First-principles data

bare (0001)-oriented cobalt surface, Si atom (in BrSi; bonded to Br, and to 4 Co of the surface) of reacted SiBr4 (split into BrSi (on Co) and 3 × Br (on Co)), surface coverage 1.19 nm⁻²; r2SCAN ΔSCF on r2SCAN+rVV10 geometries (remark: not checked against measurements; other products may be lower); shift in Si 2p3/2 core ionisation energy (binding energy plus adsorbate-free surface work function) relative to silicon attached to 4 Br in SiBr4 gas: -5.14 eV; silicon 2p3/2 chemical shift (initial-state part, relative to silicon bonded to 4 Br in SiBr4 vapour, after adding the work function of the surface without adsorbates): -1.92 eV; final-state (FS) term of the Si 2p3/2 CLS (ref. Si bound to 4 Br in SiBr4 gas, adsorbate-free surface WF added): -3.22 eV
amorphous In-Ga oxide (In:Ga = 1:5), Ga atom (bonded to 4 O; 3.35 Å from the defect) at interstitial H (charge -1; as a hydroxyl; nearest metals Ga at 2.6 Å, In at 2.7 Å, Ga at 2.8 Å, Ga at 2.9 Å and Ga at 3.2 Å); LAK on r2SCAN geometries (remark: such values missed their lab check; a learned potential made the glass; metals trap two of the electrons, and in HSE06 such forms are almost never as stable as charge +1; includes a lasting rearrangement of the glass; the sign means little, as η is near 1); ⁷¹Ga C_Q: 15.2 MHz
an adatom of Ni on free-standing monolayer MoS2 (2H) under 2% biaxial compression; rev-vdW-DF2 (remark: not checked against measurements); binding energy of the free neutral atom to the sheet (positive if bound): 3.35 eV
O vacancy with added SH near the interface of amorphous SiO2 on amorphous InGaZnO4, within non-crystalline InGaZnO4, 0.8 Å from interface no. 1; HSE (remark: one site in one model; the passivant doesn't stay bonded at the defect; this method missed its lab check); isotropic S-33 hyperfine coupling constant of the atom with the largest spin density, charge state +4: 1.5 MHz
CoSi2 (cobalt disilicide) (No. 225), bound O–vacancy pair, with the vacancy on the Si site,, 1 Si and 2 Co around the oxygen atom; r2SCAN+rVV10 on rescaled r2SCAN geometries (remark: not checked against measurements); E_b of interstitial O to the vacancy (no ZPE, E_b > 0 for attraction): 0.42 eV; vacancy trap binding energy for the oxygen interstitial (attraction positive, r2SCAN ZPVE included): 0.41 eV
amorphous 1:4:1 indium-gallium-zinc oxide, In atom (bonded to 6 O; 3.57 Å from the defect) at an O vacancy holding one H (charge +1; as H on metal; the missing O was bonded to 1 In and 2 Ga; nearest metals Ga at 2.0 Å, In at 2.1 Å, Ga at 2.2 Å, Ga at 3.1 Å and In at 3.6 Å); r²SCAN (remark: such values missed their lab check, which had only other elements; a learned potential made the glass); ¹¹⁵In NMR quadrupolar coupling parameter C_Q: 134 MHz; electric-field-gradient (EFG) asymmetry η: 0.44
Hf0.75Zr0.25O2:Y (Pca2₁, 12.5% cation-site substitution, 3.12% of O sites vacant for charge balance), zero stress, one Hf21Zr7Y4O62 SQS supercell, coherent switching, oxygen moving across the cation planes, Pbcm pathway; GGA-PBEsol (remark: not checked against measurements); ferroelectric switching energy barrier: 170.4 meV per formula unit; total energy change on polarization reversal with the dopant configuration frozen: 18.9 meV per formula unit; spontaneous polarization P_s (half the switched charge along c): 70.2 μC/cm²
Mo substituting for Al at the Σ11 (113)[1-10] symmetric tilt grain boundary in L12 Al3Sc, 1.81 solute atoms per nm²; r²SCAN; shortest molybdenum-aluminum distance: 2.83 angstrom; shortest molybdenum-scandium distance: 2.89 angstrom; Bader charge on the molybdenum solute: -1.20 e; increase in normal expansion over the pure, solute-free grain boundary: 0.01 angstrom
rutile SnO2 (P42/mnm), In on Sn's site next to Sb on Sn's site, charge +1, spin 1/2, about Cs symmetry, nucleus: Sn with 6 O at 2.01 to 2.17 Å, 2.17 Å from the atom with the most spin; HSE (remark: the isotropic part lacks core polarization); Fermi contact term of the ¹¹⁹Sn hyperfine interaction: 102 MHz; anisotropic ¹¹⁹Sn hyperfine coupling constant b (A∥ = a + 2b): 5.52 MHz
MgO (magnesia), B–Ti defect pair (BMg–TiMg), charge 0, spin 3/2, about C1 symmetry, nucleus: Ti with 6 O at 2.08 to 2.26 Å, part of the defect and with the most spin; DD-PBE0 on HSE06 geometries (remark: transition-metal guests' couplings missed their lab check; a state with opposed spins is lower; the ground state is unsure; much of the isotropic part may be the PAW potential's error; the orbital term is left out, and may be large); ⁴⁷Ti isotropic hyperfine coupling constant: 27.9 MHz
amorphous In-Zn oxide (In:Zn = 1:2), In atom (bonded to 5 O at 2.11 to 2.19 Å), defect-free, quenched sample 7; r²SCAN (remark: such values missed their lab check, which had only other elements; a learned potential made the glass); ¹¹⁵In NMR quadrupolar coupling parameter C_Q: 167 MHz; electric-field-gradient (EFG) asymmetry η: 0.67
substitutional C on a Si site at the C54 TiSi2(001)/Ta-terminated WC-type TaN(0001) coincidence interface, one solute per 1.38 nm² of interface, 7:19 surface-cell match, rotation angle 4.2°, TaN under -1.2% and -1.8% in-plane strain, a shortest, c longest; GGA-PBEsol (remark: the same calculation in r2SCAN missed its lab check; an idealized interface, with no sites tried inside the TaN; a lower, rearranged form on a fracture surface isn't counted; may depend strongly on the coverage; the conductor would break within itself first); Rice-Wang change in cleavage work per impurity atom (negative when embrittling), impurity left on the TaN side of the cleaved interface: -0.29 eV
polar tetragonal (P4mm) PbZr0.5Ti0.5O3(001) slab between the (001) faces of two short-circuited silver electrodes, 16 cation planes thick, ending in (Zr,Ti)O2 below and PbO above, ordered alloy, fcc Ag strained to fit the film, single domain, polarized toward the top interface; r2SCAN+rVV10 (remark: the same calculation in HSE06 missed its lab check; sensitive to the k-mesh); electron Schottky barrier height with polarization pointing away from the interface: 1.99 eV; n-type Schottky barrier with polarisation pointing towards the interface: 1.24 eV; E_F − E_V at the interface that the polarisation points away from: 0.82 eV; Φ_p (P pointing toward the interface): 1.57 eV
gaseous NbCl5(PMe3), name: pentachloro(trimethylphosphine)niobium; ωB97M-V//ωB97X-D3(BJ); r.m.s. radius of the orbital that loses an electron on vertical ionisation: 2.4 angstrom
α-cristobalite SiO2(101) slab with 4.9 single Si–OH groups per square nanometer of surface, reaction O-La(iPrCp)2* + H2O + H2O → O-La(iPrCp)(OH)* + iPrCpH + H2O (co-reactant's ligand exchange; following O-H* + La(iPrCp)3 → O-La(iPrCp)2* + iPrCpH; the grafted La is bonded to two O and two OH of the surface), in-plane supercell area of 1.63 nm²; RPBE//r2SCAN+rVV10 (remark: not checked against measurements); E_co-ads (both molecules, before reaction), negative if bound: -0.75 eV; reaction energy with reactants and products at infinite separation: -0.51 eV; reaction energy from separated reactants to separated products at the most favorable site found: -0.53 eV; energy of reaction with all products still adsorbed, relative to the isolated reactants: -0.49 eV; E_des of both gaseous products: -0.02 eV
(Mg, Hf)-codoped wurtzite AlN (25% and 25% of cation sites, respectively) with the dopants ordered into continuous columns parallel to c, unstrained Al24Mg12Hf12N48 supercell; r2SCAN+rVV10; density ρ: 5.484 g/cc; effective polar phonon frequency (⊥ c): 604 cm⁻¹; effective polar phonon frequency for E ∥ c: 404 cm⁻¹
Si3H8 adsorbed on Ni-terminated δ-Ni2Si(100) (axes b < a < c) precovered with 5.7 CO per nm², 1.05 nm² cell; rev-vdW-DF2 (remark: the layer rearranges into a higher form than its reference, and a lower one may exist; it may split as it lands); d_min(Si–Ni), adsorbate Si to surface Ni: 2.28 angstrom; d_min(H–Ni), adsorbate H to surface Ni: 1.55 angstrom; longest intra-adsorbate Si-H bond length: 1.77 angstrom; maximum Si-Si bond length within the adsorbate: 2.35 angstrom
hexagonal lanthanum(III) oxide (No. 164), C replacing O (CO), μ_tot(q = +3) = 1 μB, μ_tot(q = +2) = 2 μB, q = +3 in a metastable atomic configuration; DD-r2SCAN (remark: one charge is never the lowest (negative U); the host also self-traps holes; such barriers missed their lab check, and real ones can be far lower); E_b (Marcus), hole capture, q = +2: 0.24 eV
initially bare Ag(111), after adsorbing 3.5 S per nm², 0.86 nm² cell; r2SCAN+rVV10; average Bader charge of added S at an fcc hollow site, bonded to 3 Ag: -0.55 e; average d(S–Ag) (added S at fcc site, bound to 3 Ag): 2.427 angstrom
clean TiN(100), C atom (bonded to 2 H, N and C; C-N 1.48 Å, C-C 1.52 Å; one of 3 alike) of intact adsorbed Hf(NEtMe)4, surface coverage 0.56 nm⁻²; RPBE ΔSCF on r2SCAN+rVV10 geometries (remark: not checked against measurements; the hole is probably overscreened in this small cell); core-level C 1s binding-energy shift (relative to C bonded to 2 H, N and C in gaseous Hf(NEtMe)4, after adding the adsorbate-free surface's work function): -1.47 eV
the gas-phase reaction Ru(cyclo[CHCHCHCHN])(EtCp) + Si(CH3)(OSiH3)3 → Ru(cyclo[CHCHCHCHN])(CH3) + Si(OSiH3)3(cyclo[C(CH2CH3)CHCHCHCH]), second reactant: a molecular model of a methyl; surface modeled: a low-k organosilicate; PBE0-D3(BJ)//ωB97X-D3(BJ) (remark: not checked against measurements); singlet TS enthalpy at 298 K with respect to the isolated reactants (step 1 of 2): 239.2 kJ/mol
interfacial Al at coincident Ru(0001)/TiN(001), A = 1.01 nm² per solute, coincidence lattice of 16:11 surface meshes, azimuthal rotation 4.3°, TiN strained by 3.1% and -0.2%; r²SCAN (remark: this method missed its lab check; an idealized interface, with no sites tried inside the TiN); Rice-Wang change in work of separation per solute atom, solute on the Ru fracture surface (negative if embrittling): -0.46 eV; Δ(2γ_int), solute on the Ru fracture surface: -0.07 J m-2
polar o-HfO2 co-doped on the cation sublattice with Sr (3.12%) and Ta (6.25%), at zero stress, single quasirandom Hf29Ta2SrO64 supercell without domain walls, tensor axes: 1 long axis, 3 along P (P = 0 in fluorite); LDA (remark: not checked against measurements); second-order elastic constant C11: 413 GPa; second-order elastic constant C22: 406 GPa; second-order elastic constant C33: 385 GPa; second-order elastic constant C23: 138 GPa; second-order elastic constant C13: 131 GPa; second-order elastic constant C12: 168 GPa
Ru SIA diffusion along the Σ3(112)[1-10] STGB of CsCl-type RuAl; RPBE (remark: not checked against measurements; the defect's lowest form includes an antisite, and might come apart); point-defect segregation energy from bulk RuAl (negative if exothermic): -0.98 eV
H abstraction step Rh(N,N′-dimethylacetamidinate)(CO)2* → Rh(CH3NC(CH3)NCH2)(CO)2* + H* on rhodium(111) at a C2H5 precoverage of 5.1 nm⁻², 1.57 nm² cell, Me-amd: N,N'-dimethylacetamidinate; r2SCAN+rVV10//rev-vdW-DF2 (remark: the same calculation in rev-vdW-DF2 missed its lab check on clean surfaces' barriers; a ligand is bound by another atom than usual; the slab's lower magnetic state isn't used); activation barrier relative to the adsorbed reactant: 1.05 eV
dimerized Ge(100)-(2×1) with one terminal Ge-F bond per dimer atom, etch step (*Ge)2(*GeF)GeF + F2(g) → (*Ge)(*GeF)GeF2 + *GeF (F2 breaking the Ge-Ge back bond), simulation cell of 1.28 nm²; r2SCAN+rVV10; shorter of the two new Ge-F bond lengths in the product: 1.72 angstrom; length of the new Ge-F bond in the product, longer of two: 1.80 angstrom
amorphous 3:2:1 indium-gallium-zinc oxide, O atom (bonded to 2 In, 1 Ga and 1 Zn at 1.93 to 2.21 Å), non-defective cell, melt-quench realization 5; r²SCAN (remark: such values missed their lab check; a learned potential made the glass); ¹⁷O NMR quadrupolar coupling parameter C_Q: 2.80 MHz; electric-field-gradient (EFG) asymmetry η: 0.43
diamond cubic Si (Fd-3m), S on Si's site next to S on Si's site, charge +1, spin 1/2, about D3d symmetry, nucleus: Si with 4 Si at 2.35 to 2.36 Å, 4.51 Å from the atom with the most spin, mean of 6 alike; HSE (remark: probably depends on the cell's size; sensitive to the k-mesh; the isotropic part lacks core polarization); isotropic hyperfine interaction with the ²⁹Si nucleus: -7.87 MHz; silicon-29 dipolar hyperfine coupling constant (A∥ − A_iso)/2: -0.06 MHz
bare (110)-oriented tantalum surface, ordered monolayer of the alkyne C6H10 (R-C≡CH → RCC* + ½ H2, R = butyl), 4.35 molecules per square nanometre, with 1 in the computational cell; rev-vdW-DF2 (remark: not checked against measurements); grafting energy per molecule from the vapour onto the ungrafted surface (favourable when negative): -4.23 eV; energy change per unit area on reaction of the gas with the uncoated surface (negative if energy is released): -18.4 eV/nm²; work function Φ of the uncoated substrate: 5.03 eV
formation of separated W(CO)4(NH3)⁻ and CO from the weakly bound fragment complex W(CO)5(NH3)⁻ in the gas phase; ωB97M-V//ωB97X-D3(BJ) (remark: not checked against measurements); dissociation energy at 0 K: 1.39 eV
W(110) with no preadsorbed species, band of the C-H stretch of CH bonded to two C and two W (mixed with the C-H stretch of CH bonded to two C and W; one mode per cell) at the reacting site after the step aniline → NHPh* + H* (aniline dissociates at a bond to H), in-plane cell area of 1.1 nm²; GGA-PBEsol (remark: the product may have lower forms); mean bond length ⟨r⟩ of the stretching bonds: 1.107 angstrom
gaseous CoCp(CO)(NMe3), name: carbonyl(cyclopentadienyl)(trimethylamine)cobalt; ωB97M-V//ωB97X-D3(BJ) (remark: spin-contaminated); Co(3d) character of the attached electron's orbital after anion fragmentation: 65 %; Co(4s) character of the attached electron's orbital after anion fragmentation: 21 %; C(2p) character of the attached electron's orbital after anion fragmentation: 8 %; rms radius of the added electron's orbital after fragmentation of the anion: 1.4 angstrom